Computed values

AlCdSSb (space group R3m), V_Cd, in the growth limit that most favours this defect; r2SCAN+rVV10 with HSE06 band edges (remark: further charges may be stable); formation energy with Fermi level at valence band top (charge -1) 2.40 eV; formation energy with Fermi level at valence band top (charge -2) 3.01 eV
rhombohedral Bi2Te3 (space group R-3m), Bi on Te's site, site 6c at 0 0 0.21, in the growth that favours it most; r2SCAN+rVV10 with HSE06 band edges; formation energy with Fermi level at valence band top (charge 0) 0.69 eV; formation energy with Fermi level at valence band top (charge -1) 0.69 eV
cadmium germanium nitride (space group I-42d), V_N, chemical potentials set by the host's decomposition products; r2SCAN with HSE06 band edges; formation energy with Fermi level at valence band top (charge +3) -0.66 eV; formation energy with Fermi level at valence band top (charge +2) -0.16 eV; formation energy with Fermi level at valence band top (charge +1) 0.35 eV; formation energy with Fermi level at valence band top (charge 0) 2.35 eV
B2CaO6Si (space group R-3), V_B, in the growth limit that most favours this defect; r2SCAN with HSE06 band edges; formation energy with Fermi level at valence band top (charge +3) 0.24 eV; formation energy with Fermi level at valence band top (charge +2) 0.35 eV; formation energy with Fermi level at valence band top (charge +1) 1.65 eV; formation energy with Fermi level at valence band top (charge 0) 4.89 eV; formation energy with Fermi level at valence band top (charge -1) 7.63 eV; formation energy with Fermi level at valence band top (charge -2) 11.37 eV
CZSiS (space group Pc), N_S, 2a position (0.16, 0.17, 0.5), optimal growth conditions for forming this defect; r2SCAN with HSE06 band edges (remark: further charges may be stable); formation energy with Fermi level at valence band top (charge 0) 2.49 eV; formation energy with Fermi level at valence band top (charge -1) 3.21 eV
AlIn3O6 (space group R-3), F_O, Wyckoff site 18f, x = 0.02, y = 0.2, z = 0.4, optimal growth conditions for forming this defect; r2SCAN with HSE06 band edges (remark: further charges may be stable); formation energy with Fermi level at valence band top (charge +1) -2.77 eV; formation energy with Fermi level at valence band top (charge 0) 0.53 eV
GeMgSb2 (space group I-42d), Mg_Ge, in the growth limit that most favours this defect; r2SCAN+rVV10 with HSE06 band edges (remark: further charges may be stable); formation energy with Fermi level at valence band top (charge -1) 1.53 eV; formation energy with Fermi level at valence band top (charge -2) 1.75 eV
silver hexaselenohypodiphosphate (space group P212121), Cl_Se, 4a position (0.24, 0.2, 0.79), optimal growth conditions for forming this defect; r2SCAN with HSE06 band edges (remark: further charges may be stable); formation energy with Fermi level at valence band top (charge +1) 0.31 eV; formation energy with Fermi level at valence band top (charge -1) 1.75 eV
luzonite-type InGa3P4 (space group P-43m), Ga vacancy, in the growth that favours it most; r2SCAN with HSE06 band edges (remark: further charges may be stable); formation energy with Fermi level at valence band top (charge -3) 6.19 eV
AgBiS2 (space group R-3m), interstitial H, in the growth that favours it most; r2SCAN with HSE06 band edges; formation energy with Fermi level at valence band top (charge +1) 0.73 eV; formation energy with Fermi level at valence band top (charge -1) 2.65 eV
As4CdGe2Mg (space group I-4), V_Cd, in the growth limit that most favours this defect; r2SCAN+rVV10 with HSE06 band edges (remark: further charges may be stable); formation energy with Fermi level at valence band top (charge +2) 2.19 eV; formation energy with Fermi level at valence band top (charge +1) 2.41 eV; formation energy with Fermi level at valence band top (charge 0) 2.41 eV; formation energy with Fermi level at valence band top (charge -1) 2.44 eV; formation energy with Fermi level at valence band top (charge -2) 2.69 eV
Cd4SeS3 (space group Pmn21), Li on Cd's site, site 2a at 0 0.16 0, in the growth that favours it most; r2SCAN+rVV10 with HSE06 band edges (remark: further charges may be stable); formation energy with Fermi level at valence band top (charge +1) 1.32 eV; formation energy with Fermi level at valence band top (charge 0) 1.14 eV; formation energy with Fermi level at valence band top (charge -1) 1.46 eV
As3Mg2PSi2 (space group C2), Eu_Mg, in the growth limit that most favours this defect; r2SCAN with HSE06 band edges (remark: further charges may be stable); formation energy with Fermi level at valence band top (charge +3) 1.32 eV; formation energy with Fermi level at valence band top (charge +2) 1.56 eV; formation energy with Fermi level at valence band top (charge +1) 0.96 eV; formation energy with Fermi level at valence band top (charge 0) 1.57 eV; formation energy with Fermi level at valence band top (charge -1) 3.81 eV; formation energy with Fermi level at valence band top (charge -2) 6.14 eV
MgSe3Zn2 (space group Cc), Zn_Mg, in the growth limit that most favours this defect; r2SCAN with HSE06 band edges; formation energy with Fermi level at valence band top (charge 0) -0.03 eV
Bi3In5S12 (space group C2/m), Mn_In, Wyckoff position 4i (0.4, 0, 0.01), at the chemical potential limit that most favours the defect; r2SCAN with HSE06 band edges; formation energy with Fermi level at valence band top (charge +5) -3.65 eV; formation energy with Fermi level at valence band top (charge +4) -2.83 eV; formation energy with Fermi level at valence band top (charge +3) -1.90 eV
hexagonal lanthanum(III) oxide (space group P-3m1), Mo_La, in the growth limit that most favours this defect; r2SCAN with HSE06 band edges; formation energy with Fermi level at valence band top (charge +3) -6.67 eV; formation energy with Fermi level at valence band top (charge +2) -4.12 eV; formation energy with Fermi level at valence band top (charge 0) 3.06 eV; formation energy with Fermi level at valence band top (charge -1) 6.80 eV; formation energy with Fermi level at valence band top (charge -2) 10.79 eV; formation energy with Fermi level at valence band top (charge -3) 15.95 eV
CdCs2Se8Sn3 (space group P212121), Li_Cd, in the growth limit that most favours this defect; r2SCAN+rVV10 with HSE06 band edges (remark: further charges may be stable); formation energy with Fermi level at valence band top (charge 0) 0.74 eV; formation energy with Fermi level at valence band top (charge -1) 1.56 eV
marcasite-type ruthenium ditelluride, N_Te, in the growth limit that most favours this defect; r2SCAN with HSE06 band edges (remark: further charges may be stable); formation energy with Fermi level at valence band top (charge +1) 4.14 eV; formation energy with Fermi level at valence band top (charge 0) 5.04 eV; formation energy with Fermi level at valence band top (charge -1) 5.58 eV
CdSb2Si (space group I-42d), P_Si, in the growth limit that most favours this defect; r2SCAN+rVV10 with HSE06 band edges (remark: further charges may be stable); formation energy with Fermi level at valence band top (charge +1) 0.81 eV; formation energy with Fermi level at valence band top (charge 0) 1.47 eV; formation energy with Fermi level at valence band top (charge -1) 2.12 eV; formation energy with Fermi level at valence band top (charge -2) 3.27 eV; formation energy with Fermi level at valence band top (charge -3) 4.39 eV
stannous monofluorophosphate (space group P21/c), V_F, in the growth limit that most favours this defect; r2SCAN+rVV10 with HSE06 band edges; formation energy with Fermi level at valence band top (charge +1) -1.24 eV; formation energy with Fermi level at valence band top (charge 0) 1.62 eV; formation energy with Fermi level at valence band top (charge -1) 3.84 eV
Ca3BN3 (space group P4/mmm), Si on B's site, in the growth that favours it most; r2SCAN with HSE06 band edges; formation energy with Fermi level at valence band top (charge -1) 2.80 eV; formation energy with Fermi level at valence band top (charge -2) 4.13 eV; formation energy with Fermi level at valence band top (charge -3) 5.96 eV
Al8SbAs7 (space group F-43m), Al vacancy, site 16e at 0.13 0.13 0.13, in the growth that favours it most; r2SCAN with HSE06 band edges (remark: further charges may be stable); formation energy with Fermi level at valence band top (charge +3) 1.67 eV; formation energy with Fermi level at valence band top (charge +2) 2.01 eV; formation energy with Fermi level at valence band top (charge +1) 2.32 eV; formation energy with Fermi level at valence band top (charge 0) 3.35 eV; formation energy with Fermi level at valence band top (charge -1) 3.81 eV; formation energy with Fermi level at valence band top (charge -2) 4.85 eV
kawazulite (Bi2SeTe2), V_Te, in the growth limit that most favours this defect; r2SCAN+rVV10 with HSE06 band edges (remark: further charges may be stable); formation energy with Fermi level at valence band top (charge +2) 0.23 eV; formation energy with Fermi level at valence band top (charge +1) 0.91 eV; formation energy with Fermi level at valence band top (charge 0) 1.29 eV
SSeZn2 (space group P-4m2), substitutional vanadium on the Zn site, in the growth limit that most favours this defect; r2SCAN with HSE06 band edges; formation energy with Fermi level at valence band top (charge +3) 0.36 eV; formation energy with Fermi level at valence band top (charge +2) -0.13 eV; formation energy with Fermi level at valence band top (charge +1) -0.28 eV; formation energy with Fermi level at valence band top (charge 0) 1.27 eV; formation energy with Fermi level at valence band top (charge -1) 4.39 eV